Simulation summary

r2SCAN meta-GGA gives an O atom (bonded to 2 In and 1 Ga; 3.77 Å from the defect) at interstitial H (charge -1; as H on metal; nearest metals In at 1.7 Å, Ga at 1.9 Å, Ga at 2.9 Å, In at 3.4 Å and In at 3.5 Å) in a-InGaZnO4 (remark: such values missed their lab check; a learned potential made the glass; usually not the lowest form at this charge) an oxygen-17 quadrupolar coupling C_Q of 6.26 MHz and an EFG asymmetry parameter η of 0.25.